DFT results

- ZrPbSr₂O₆ in P2₁/c, no. 14: r2SCAN's harmonic phonons, and in part a learned potential's expansion of a structure that it relaxed and DFT didn't zero-point shift of the gap, with r2SCAN's phonons -468 meV, shift of the gap at 300 K from the static crystal's, with r2SCAN's phonons -610 meV, signed slope of the gap against temperature near 300 K -0.849 meV/K
- Cd₆K₂Te₇ in P4₂nm, no. 102: r2SCAN+rVV10 static permittivity 10
- K₂Ge₂Se₃ in C2/m, no. 12, (2 0 1) facet: r2SCAN+rVV10 surface energy 0.3 J/m²
- As₂TeO₈ in C2/m, no. 12: vdW-DF3-opt2 energy of formation -0.9 eV per atom
- MgO in Fm-3m, temperature: 300: Boltzmann equation in PET-OMat, on a structure that the potential relaxed and DFT didn't share of the lattice thermal conductivity that is tunnelling between modes at 300 K by the Boltzmann equation in a learned potential 1.00 %, share of the heat-carrying phonons' scattering that is by four-phonon collisions at 300 K by the Boltzmann equation in a learned potential 12.0 %, free path beyond which half of the heat is carried at 300 K by the Boltzmann equation in a learned potential 33.2 nm, lattice thermal conductivity along a at 300 K by the Boltzmann equation in a learned potential 44.60 W/(m K), lattice thermal conductivity along b at 300 K by the Boltzmann equation in a learned potential 44.60 W/(m K), lattice thermal conductivity along c at 300 K by the Boltzmann equation in a learned potential 44.60 W/(m K) [observed: thermal conductivity = 37.7 W/(m K) (cubic, 311 K)]
- Ga₄In₆Sc₂Bi₄O₂₁ in Cm, no. 8: r²SCAN computed band gap 0.0 eV
- ScGeSe3 in P-31m: HSE06 computed band gap 1.7 eV
- HfBaSe₃ in Pnma, no. 62, temperature: 300: Boltzmann equation in PET-MAD, on a structure that the potential relaxed and DFT didn't share of the lattice thermal conductivity that is tunnelling between modes at 300 K by the Boltzmann equation in a learned potential 7.98 %, share of the heat-carrying phonons' scattering that is by four-phonon collisions at 300 K by the Boltzmann equation in a learned potential 5.8 %, free path beyond which half of the heat is carried at 300 K by the Boltzmann equation in a learned potential 19.0 nm, lattice thermal conductivity along a at 300 K by the Boltzmann equation in a learned potential 1.24 W/(m K), lattice thermal conductivity along b at 300 K by the Boltzmann equation in a learned potential 2.81 W/(m K), lattice thermal conductivity along c at 300 K by the Boltzmann equation in a learned potential 1.18 W/(m K)
- Pt2TlBi3 in P-3m1: r2SCAN+rVV10 net moment 0.0 μB per atom
- ThYB₅ in Pnma, no. 62: r²SCAN net moment 0.0 μB per atom
- Nb₃Ge in P4₂/n, no. 86: r²SCAN net moment 0.0 μB per atom
- Al₃BO₆ in Pnma, no. 62, temperature: 300: Boltzmann equation in the hybrid HSE06 mean lattice thermal conductivity in HSE06 at 300 K 14.7 W/(m K), lattice thermal conductivity in its worst direction at 300 K by the Boltzmann equation in HSE06 12.57 W/(m K), ratio of the best direction's lattice thermal conductivity to the worst's at 300 K by the Boltzmann equation in HSE06 1.39, mean width of the phonons, as a share of their frequency, at 300 K by the Boltzmann equation in HSE06 0.92 %, share of the lattice thermal conductivity that is tunnelling between modes at 300 K by the Boltzmann equation in HSE06 5.88 %
- Sc₂LaBaTlSe₂S₄ in P-1, no. 2: HSE06 lattice thermal conductivity along a at 300 K by the Boltzmann equation in HSE06 0.78 W/(m K), lattice thermal conductivity along b at 300 K by the Boltzmann equation in HSE06 0.83 W/(m K), lattice thermal conductivity along c at 300 K by the Boltzmann equation in HSE06 0.71 W/(m K), free path beyond which half of the heat is carried at 300 K by the Boltzmann equation in HSE06 21.3 nm, mean lattice thermal conductivity with one isotope of each element at 300 K by the Boltzmann equation in HSE06 0.79 W/(m K), share of the heat-carrying phonons' scattering that is by four-phonon collisions at 300 K by the Boltzmann equation in HSE06 9.5 %
- Ca2As2O7 in Imma: HSE06 net moment 0.0 μB per atom
- AlCdSrNaS₄ in Pc, no. 7: r²SCAN electronic permittivity 4.45, lowest optical vibration at Γ 50 cm⁻¹, highest vibration at Γ, with the longitudinal shift 468 cm⁻¹, mean frequency of the polar vibrations 123 cm⁻¹
- ordered K₂AgIn₀.₅Al₀.₅As₂ in I222, no. 23: DD-r2SCANH with spin-orbit coupling computed band gap 1.4 eV
- Ti₂SiC₃ in R3m, no. 160: r²SCAN bulk modulus 237 GPa
- WSBr in F-43m: HSE06 computed band gap 1.9 eV
- Ca₂BaPN in P6₃/mmc, no. 194: r²SCAN computed band gap 1.4 eV
- InReTi₂Sc₂ in P4/mmm, no. 123: GGA-PBEsol density 7.19 g/cm³, energy above competing phases 117 meV/atom, states at Fermi level 1.04 per eV per atom
- Be₇SiN₆ in C222, no. 21: r²SCAN computed least direct gap 3.82 eV
- LaHTe in P-6m2, (11-22) surface: r²SCAN surface energy 0.8 J/m²
- MnZrF₆·5H₂O in C2, no. 5, (0 1 0) facet: r2SCAN+U+rVV10 surface energy 0.4 J/m²
- V₂Hg₃O₆ in P-1, no. 2: HSEsol computed least direct gap 2.31 eV, density 7.68 g/cm³, energy above competing phases 11 meV/atom